Calculated properties

Cs2LaBiS4 (cesium lanthanum bismuth sulfide) (space group No. 10) / r2SCAN+rVV10 / field gradient Vzz (La) 6.79 ×10²¹ V/m² / field gradient's asymmetry (La) 0.12 / quadrupole coupling size (La) 33.8 MHz / highest NQR line (La) 7.23 MHz / field gradient Vzz (Bi) 3.51 ×10²¹ V/m² / field gradient's asymmetry (Bi) 0.59
HoZnIn intermetallic (space group No. 194) / DFT (r2SCAN) / electrons per atom (filled shells, In 5p) 2.9 / band centre from the Fermi level (filled shells, In 5p) -2.23 eV
K2Pd(OH)6 (space group No. 148) / DFT (r2SCAN) / bulk over shear modulus 2.13 / longitudinal sound speed 4.43 km/s / transverse sound speed 2.38 km/s / mean sound speed 2.66 km/s / Debye temperature 368 K / minimum lattice thermal conductivity 1.1 W/(m K)
MgGa2TeS6 (space group No. 15) / DFT (r2SCAN) / electron effective mass 0.86 m_e
ordered CuBr1.5Cl0.5 (space group No. 12) / r2SCAN+rVV10 / electron mass (along b) 0.78 m_e
VPd9Al2 (space group P4/mmm) / DFT (r2SCAN) / resistivity times mean free path along worst axis 30.6 ×10⁻¹⁶ Ω m²
ordered In0.5Al0.5O (space group No. 166) / DFT (r2SCAN) / electrons per atom (filled shells, O 2p) 5.1 / band centre from the Fermi level (filled shells, O 2p) -5.05 eV
EuMn2GeN (space group No. 63) / DFT (r2SCAN) / mean Bader charge (Eu) 1.49 e / mean Bader charge (Mn) 0.66 e / mean Bader charge (Ge) -1.18 e / mean Bader charge (N) -1.63 e
C10H4N4S2 (space group P21/c) / r2SCAN+rVV10 / electrons per atom (filled shells, S 3p) 3.1 / band centre from the valence band top (filled shells, S 3p) -4.01 eV
Rb4Ag3NpBr12 (rubidium silver neptunium bromide) (space group No. 229) / r2SCAN+U / band centre from the Fermi level (filled shells, Np 5f) -2.12 eV / electrons per atom (filled shells, Br 4p) 5.5 / band centre from the Fermi level (filled shells, Br 4p) -2.46 eV
ScVPt6 intermetallic (space group No. 123) / r2SCAN + SOC / magnetic anisotropy constant 1.72 MJ/m³ / magnetic anisotropy energy 1.3 meV per magnetic atom
Co3P6O20 (space group No. 20) / r2SCAN+U / formation energy -2.0 eV/atom